DFT results

crystal  symmetry  system  theory  calculated band gap at the surface [eV]
triclinic CuB₂S₄O₁₆ (1̄11) surface  #2  terminated by 2 O over B  r2SCAN  1.57